Relaxed structures from a DFT study of these cases:
- the reaction Zn* + Hdmae(g) → Zn(dmae)* + H* (on O) (dmae = 2-dimethylaminoethoxide) at a top Zn atom (originally bonded to 3 O) on bare wurtzite ZnO(10-10)
- a top Zn atom (originally bonded to 3 O) carrying 1 dmae (the surface has 1 H on its O atoms; dmae = 2-dimethylaminoethoxide) on bare wurtzite ZnO(10-10)

They can include metastable forms and reference structures, such as a clean host or a free molecule. Learned potentials proposed many of the starting structures, and made any amorphous part.

A slab (C4H11NO65Zn64), relaxed in r2SCAN+rVV10 with the first 64 atoms held:
145
Lattice="12.232 0 0 -5.4269 10.9622 0 0 0 30" pbc="T T F"
O 2.527 0.332 6
O 8.643 0.332 6
O 4.228 3.072 6
O 10.344 3.072 6
O -0.187 5.813 6
O 5.929 5.813 6
O 1.514 8.554 6
O 7.63 8.554 6
Zn 0.992 1.289 6.344
Zn 7.108 1.289 6.344
Zn 2.693 4.03 6.344
Zn 8.809 4.03 6.344
Zn -1.722 6.77 6.344
Zn 4.394 6.77 6.344
Zn -0.02 9.511 6.344
Zn 6.096 9.511 6.344
Zn 3.892 1.382 6.815
Zn 10.008 1.382 6.815
Zn -0.522 4.123 6.815
Zn 5.593 4.123 6.815
Zn 1.179 6.863 6.815
Zn 7.295 6.863 6.815
Zn -3.236 9.604 6.815
Zn 2.88 9.604 6.815
O 5.562 0.35 6.964
O 11.678 0.35 6.964
O 1.147 3.091 6.964
O 7.263 3.091 6.964
O 2.848 5.832 6.964
O 8.964 5.832 6.964
O -1.566 8.572 6.964
O 4.55 8.572 6.964
O 3.349 1.715 8.765
O 9.465 1.715 8.765
O -1.066 4.455 8.765
O 5.05 4.455 8.765
O 0.635 7.196 8.765
O 6.751 7.196 8.765
O -3.779 9.936 8.765
O 2.336 9.936 8.765
Zn 6.102 0.01 8.878
Zn 12.218 0.01 8.878
Zn 1.687 2.75 8.878
Zn 7.803 2.75 8.878
Zn 3.389 5.491 8.878
Zn 9.505 5.491 8.878
Zn -1.026 8.231 8.878
Zn 5.09 8.231 8.878
Zn 3.021 0.02 9.675
Zn 9.136 0.02 9.675
Zn 4.722 2.76 9.675
Zn 10.838 2.76 9.675
Zn 0.307 5.501 9.675
Zn 6.423 5.501 9.675
Zn 2.008 8.242 9.675
Zn 8.124 8.242 9.675
O 0.285 1.722 9.758
O 6.401 1.722 9.758
O 1.986 4.463 9.758
O 8.102 4.463 9.758
O -2.428 7.203 9.758
O 3.688 7.203 9.758
O -0.727 9.944 9.758
O 5.389 9.944 9.758
O -0.224 5.816 11.538
O 1.474 8.582 11.537
O 7.566 8.581 11.539
O 8.598 0.316 11.594
O 2.487 0.362 11.551
Zn 0.807 1.407 11.638
O 4.206 3.077 11.557
O 10.338 3.116 11.596
Zn 2.518 4.115 11.639
Zn 8.644 4.128 11.632
O 5.918 5.83 11.56
Zn -1.863 6.874 11.619
Zn 4.234 6.875 11.632
Zn -0.196 9.606 11.639
Zn 5.885 9.624 11.639
Zn 6.929 1.376 11.654
Zn 3.903 1.366 12.431
Zn 9.983 1.394 12.447
Zn 5.602 4.116 12.426
Zn 1.221 6.837 12.405
Zn 7.303 6.885 12.44
Zn -3.278 9.61 12.415
O 11.654 0.361 12.535
Zn -0.494 4.168 12.533
O 2.88 5.807 12.518
O -1.62 8.58 12.537
O 4.523 8.576 12.542
Zn 2.82 9.565 12.541
O 5.564 0.323 12.596
O 1.136 3.087 12.555
O 7.279 3.083 12.57
O 8.977 5.845 12.553
O 0.581 7.207 14.171
O 3.34 1.732 14.331
O 5.053 4.452 14.333
O 6.746 7.201 14.327
O -3.79 9.959 14.307
O 9.485 1.703 14.395
Zn 9.514 5.436 14.401
Zn -0.974 8.281 14.394
Zn 12.188 0.048 14.451
Zn 1.66 2.786 14.502
Zn 7.81 2.75 14.526
O -0.992 4.539 14.476
Zn 3.361 5.51 14.478
Zn 5.011 8.215 14.464
O 2.313 9.824 14.484
Zn 0.683 10.927 14.563
Zn 4.894 2.651 14.942
Zn 6.585 5.398 14.923
Zn -2.25 10.901 14.913
Zn -1.203 2.704 14.98
Zn 3.861 10.829 14.97
Zn 8.034 8.312 15.186
O 0.311 1.699 15.334
O 6.429 1.696 15.326
O 2.034 4.437 15.305
O 8.148 4.48 15.337
Zn 0.534 5.588 15.32
O 3.71 7.174 15.324
Zn 1.995 8.015 15.349
O 5.443 9.902 15.304
O -2.462 7.217 15.371
O -0.759 9.911 15.363
O 0.961 6.974 16.746
C -2.275 6.988 16.788
H -1.208 6.892 17.013
H -2.785 6.054 17.053
N 8.01 8.464 17.225
H -2.215 9.044 17.337
H -3.939 10.555 17.261
H 7.363 6.465 17.443
H 1.582 6.591 17.374
H 6.068 7.684 17.408
H 6.611 10.022 17.353
C -2.814 8.162 17.581
C -4.608 9.807 17.693
C 7.074 7.465 17.77
H -2.726 7.966 18.658
H -4.545 9.864 18.786
H 7.08 7.49 18.867
